Simulation summary

gas-phase reaction GePhCl3 → GeCl3 + Ph
functional: r2SCAN-D4//PBE0-D3(BJ)
remark: not checked against measurements
bond dissociation enthalpy at 298 K: 330.8 kJ/mol

the gas-phase reaction MgCl(OSiMe3) → MgCl + OSiMe3
functional: CCSD(T)//PBE0-D3(BJ)
remark: not checked against measurements
bond dissociation enthalpy at 298 K: 489.6 kJ/mol

gas-phase reaction BMe2(iBu) → BMe2 + iBu
functional: ωB97M-V//PBE0-D3(BJ)
remark: not checked against measurements
bond dissociation enthalpy at 298 K: 427.7 kJ/mol
Gibbs energy of reaction at 298 K and 1 bar: 369 kJ/mol
Gibbs energy of reaction at 500 K and 1 bar: 328 kJ/mol
Gibbs energy of reaction at 700 K and 1 bar: 287 kJ/mol

the gas-phase reaction FeCpCl(CO)2 → FeCpCl(CO) + CO
functional: CCSD(T)//PBE0-D3(BJ)
remark: a ground state's spin is unsure; a large T1 diagnostic
bond dissociation enthalpy at 298 K: 134.1 kJ/mol

gas-phase reaction Ba(tfac)2 → Ba(tfac) + tfac, tfac: trifluoroacetylacetonato
functional: CCSD(T)//PBE0-D3(BJ)
remark: not checked against measurements
bond dissociation enthalpy at 298 K: 489.9 kJ/mol

the gas-phase reaction B(nPr)Cl2 → BCl2 + nPr
functional: PBE0-D3(BJ)
remark: not checked against measurements
bond dissociation enthalpy at 298 K: 417.3 kJ/mol
reaction entropy at 298 K and 1 bar: 189 J/(mol K)

the gas-phase reaction InMe2(CH2Ph) → InMe2 + CH2Ph
functional: CCSD(T)//PBE0-D3(BJ)
remark: not checked against measurements
bond dissociation enthalpy at 298 K: 221.8 kJ/mol

gas-phase reaction GeMe3(StBu) → GeMe3 + StBu
functional: CCSD(T)//PBE0-D3(BJ)
remark: not checked against measurements
bond dissociation enthalpy at 298 K: 332.1 kJ/mol

the gas-phase reaction Fe(CO)4(py) → Fe(CO)4 + pyridine, py: pyridine
functional: r2SCAN-D4//PBE0-D3(BJ)
remark: this method missed its lab check; a ground state's spin is unsure
bond dissociation enthalpy at 298 K: 127.8 kJ/mol

gas-phase reaction La(SiH3)Cl2 → LaCl2 + SiH3
functional: ωB97M(2)//PBE0-D3(BJ)
remark: not checked against measurements
bond dissociation enthalpy at 298 K: 228.6 kJ/mol

gas-phase reaction ReCp(CO)2(NH3) → ReCp(CO)2 + NH3
functional: r2SCAN-D4//PBE0-D3(BJ)
remark: not checked against measurements
bond dissociation enthalpy at 298 K: 158.4 kJ/mol

gas-phase reaction Ni(PMe3)4 → Ni(PMe3)3 + PMe3
functional: ωB97M(2)//PBE0-D3(BJ)
remark: this method missed its lab check
bond dissociation enthalpy at 298 K: 183.4 kJ/mol

gas-phase reaction Sn(iPr)(NMe2)3 → Sn(NMe2)3 + iPr
functional: PBE0-D3(BJ)
bond dissociation enthalpy at 298 K: 210.3 kJ/mol
reaction entropy at 298 K and 1 bar: 198 J/(mol K)

the gas-phase reaction TiF4(C2H4) → TiF4 + C2H4
functional: CCSD(T)//PBE0-D3(BJ)
remark: not checked against measurements; a ligand is only loosely held
bond dissociation enthalpy at 298 K: 15.0 kJ/mol

gas-phase reaction AlMe(NMe2)2 → AlMe(NMe2) + NMe2
functional: CCSD(T)//PBE0-D3(BJ)
remark: not checked against measurements
bond dissociation enthalpy at 298 K: 386.2 kJ/mol

gas-phase reaction Si(GeH3)F3 → SiF3 + GeH3
functional: PBE0-D3(BJ)
bond dissociation enthalpy at 298 K: 321.5 kJ/mol
reaction entropy at 298 K and 1 bar: 162 J/(mol K)

gas-phase reaction Ta(OH)2 → Ta(OH) + OH
functional: ωB97M-V//PBE0-D3(BJ)
remark: not checked against measurements; spin-contaminated; a ground state's spin is unsure; spin-orbit coupling is treated only roughly
bond dissociation enthalpy at 298 K: 557.9 kJ/mol
Gibbs energy of reaction at 298 K and 1 bar: 515 kJ/mol
Gibbs energy of reaction at 500 K and 1 bar: 486 kJ/mol
Gibbs energy of reaction at 700 K and 1 bar: 458 kJ/mol

gas-phase reaction AlCl2(OH) → AlCl2 + OH
functional: PBE0-D3(BJ)
remark: not checked against measurements
bond dissociation enthalpy at 298 K: 504.8 kJ/mol
reaction entropy at 298 K and 1 bar: 150 J/(mol K)

gas-phase reaction AuCl(NCMe) → AuCl + MeCN, NCMe: acetonitrile
functional: r2SCAN-D4//PBE0-D3(BJ)
remark: this method missed its lab check
bond dissociation enthalpy at 298 K: 197.3 kJ/mol

gas-phase reaction Ir(thd)(C2H4)2 → Ir(C2H4)2 + thd, thd: 2,2,6,6-tetramethyl-3,5-heptanedionato
functional: ωB97M(2)//PBE0-D3(BJ)
remark: not checked against measurements
bond dissociation enthalpy at 298 K: 407.2 kJ/mol

gas-phase reaction ZnH(OMe) → ZnH + OMe
functional: ωB97M-V//PBE0-D3(BJ)
remark: not checked against measurements
bond dissociation enthalpy at 298 K: 356.6 kJ/mol
Gibbs energy of reaction at 298 K and 1 bar: 315 kJ/mol
Gibbs energy of reaction at 500 K and 1 bar: 285 kJ/mol
Gibbs energy of reaction at 700 K and 1 bar: 256 kJ/mol

gas-phase reaction MoO2Cl2(C2H4) → MoO2Cl2 + C2H4
functional: ωB97M-V//PBE0-D3(BJ)
remark: this method missed its lab check; a ligand is only loosely held
bond dissociation enthalpy at 298 K: 10.5 kJ/mol
Gibbs energy of reaction at 298 K and 1 bar: -24 kJ/mol
Gibbs energy of reaction at 500 K and 1 bar: -50 kJ/mol
Gibbs energy of reaction at 700 K and 1 bar: -76 kJ/mol

gas-phase reaction Nb(SiMe3)Cl4 → NbCl4 + SiMe3
functional: ωB97M-V//PBE0-D3(BJ)
remark: not checked against measurements
bond dissociation enthalpy at 298 K: 155.6 kJ/mol
Gibbs energy of reaction at 298 K and 1 bar: 103 kJ/mol
Gibbs energy of reaction at 500 K and 1 bar: 66 kJ/mol
Gibbs energy of reaction at 700 K and 1 bar: 31 kJ/mol

gas-phase reaction ZrF4(SMe2) → ZrF4 + Me2S
functional: ωB97M(2)//PBE0-D3(BJ)
remark: not checked against measurements
bond dissociation enthalpy at 298 K: 70.4 kJ/mol

gas-phase reaction ScPhCl2 → ScCl2 + Ph
functional: r2SCAN-D4//PBE0-D3(BJ)
remark: not checked against measurements
bond dissociation enthalpy at 298 K: 316.9 kJ/mol

gas-phase reaction GaHBr2 → GaHBr + Br
functional: ωB97M(2)//PBE0-D3(BJ)
remark: not checked against measurements
bond dissociation enthalpy at 298 K: 365.6 kJ/mol

gas-phase reaction ZrF4(NMe3) → ZrF4 + NMe3
functional: ωB97M(2)//PBE0-D3(BJ)
remark: not checked against measurements
bond dissociation enthalpy at 298 K: 113.3 kJ/mol

gas-phase reaction Ru(iPr-fmd)3 → Ru(iPr-fmd)2 + iPr-fmd, iPr-fmd: N,N'-diisopropylformamidinato
functional: r2SCAN-D4//PBE0-D3(BJ)
remark: not checked against measurements
bond dissociation enthalpy at 298 K: 279.7 kJ/mol

gas-phase reaction Ti(SMe)4 → Ti(SMe)3 + SMe
functional: CCSD(T)//PBE0-D3(BJ)
remark: not checked against measurements
bond dissociation enthalpy at 298 K: 299.5 kJ/mol

gas-phase reaction Ag(OtBu) → Ag + OtBu
functional: PBE0-D3(BJ)
remark: not checked against measurements
bond dissociation enthalpy at 298 K: 170.4 kJ/mol
reaction entropy at 298 K and 1 bar: 123 J/(mol K)

gas-phase reaction SeCl(SH) → SeCl + SH
functional: ωB97M(2)//PBE0-D3(BJ)
remark: not checked against measurements
bond dissociation enthalpy at 298 K: 237.7 kJ/mol

gas-phase reaction Bi(nPr)Cl2 → BiCl2 + nPr
functional: CCSD(T)//PBE0-D3(BJ)
remark: not checked against measurements
bond dissociation enthalpy at 298 K: 208.7 kJ/mol